Simulation summary

[r2SCAN+rVV10 shifted to the HSE06 gap] Cs2KI3 (space group P-3m1): lowest photon energy with direct absorption coefficient α_dir ≥ 1 μm⁻¹ = 4.96 eV, calculated absorption edge offset above Eg = 0.03 eV, lowest photon energy with direct absorption coefficient α_dir ≥ 10 μm⁻¹ = 5.46 eV, optical absorption coefficient for vertical transitions at a wavelength of 589 nm = 0.00 per μm, limiting efficiency of a 0.5-micrometre-thick solar cell based on the direct absorption spectrum = 0.0 %
[r2SCAN+U shifted to the HSE06 gap] SrCr2(P2O7)2 (space group #2): lowest photon energy with direct absorption coefficient α_dir ≥ 1 μm⁻¹ = 5.07 eV, calculated absorption edge offset above Eg = 0.49 eV, lowest photon energy with direct absorption coefficient α_dir ≥ 10 μm⁻¹ = 6.58 eV, optical absorption coefficient for vertical transitions at a wavelength of 589 nm = 0.00 per μm, limiting efficiency of a 0.5-micrometre-thick solar cell based on the direct absorption spectrum = 0.0 %
[r2SCAN+rVV10 shifted to the HSE06 gap] C13H13NO3 (space group #2): lowest photon energy with direct absorption coefficient α_dir ≥ 1 μm⁻¹ = 3.76 eV, calculated absorption edge offset above Eg = 0.03 eV, lowest photon energy with direct absorption coefficient α_dir ≥ 10 μm⁻¹ = 3.91 eV, optical absorption coefficient for vertical transitions at a wavelength of 589 nm = 0.00 per μm, limiting efficiency of a 0.5-micrometre-thick solar cell based on the direct absorption spectrum = 0.4 %
[r2SCAN+U shifted to the HSE06 gap] MgNiGeO4 (space group Imma): lowest photon energy with direct absorption coefficient α_dir ≥ 1 μm⁻¹ = 5.08 eV, calculated absorption edge offset above Eg = 0.91 eV, lowest photon energy with direct absorption coefficient α_dir ≥ 10 μm⁻¹ = 5.34 eV, optical absorption coefficient for vertical transitions at a wavelength of 589 nm = 0.00 per μm, limiting efficiency of a 0.5-micrometre-thick solar cell based on the direct absorption spectrum = 0.0 %
[r2SCAN+rVV10 shifted to the HSE06 gap] C17H14O3S2 (space group #2): lowest photon energy with direct absorption coefficient α_dir ≥ 1 μm⁻¹ = 3.77 eV, calculated absorption edge offset above Eg = 0.11 eV, lowest photon energy with direct absorption coefficient α_dir ≥ 10 μm⁻¹ = 3.77 eV, optical absorption coefficient for vertical transitions at a wavelength of 589 nm = 0.00 per μm, limiting efficiency of a 0.5-micrometre-thick solar cell based on the direct absorption spectrum = 0.3 %
[r2SCAN shifted to the HSE06 gap] SrLa2F8 (space group #8): lowest photon energy with direct absorption coefficient α_dir ≥ 1 μm⁻¹ = 9.09 eV, calculated absorption edge offset above Eg = 0.07 eV, lowest photon energy with direct absorption coefficient α_dir ≥ 10 μm⁻¹ = 9.22 eV, optical absorption coefficient for vertical transitions at a wavelength of 589 nm = 0.00 per μm, limiting efficiency of a 0.5-micrometre-thick solar cell based on the direct absorption spectrum = 0.0 %
[r2SCAN shifted to the HSE06 gap] AlIrF6 (space group #148): lowest photon energy with direct absorption coefficient α_dir ≥ 1 μm⁻¹ = 4.68 eV, calculated absorption edge offset above Eg = 0.12 eV, lowest photon energy with direct absorption coefficient α_dir ≥ 10 μm⁻¹ = 4.84 eV, optical absorption coefficient for vertical transitions at a wavelength of 589 nm = 0.00 per μm, limiting efficiency of a 0.5-micrometre-thick solar cell based on the direct absorption spectrum = 0.0 %
[r2SCAN shifted to the HSE06 gap] Rb2Pb(CO3)2 (space group R-3m): lowest photon energy with direct absorption coefficient α_dir ≥ 1 μm⁻¹ = 5.17 eV, calculated absorption edge offset above Eg = 0.24 eV, lowest photon energy with direct absorption coefficient α_dir ≥ 10 μm⁻¹ = 5.28 eV, optical absorption coefficient for vertical transitions at a wavelength of 589 nm = 0.00 per μm, limiting efficiency of a 0.5-micrometre-thick solar cell based on the direct absorption spectrum = 0.0 %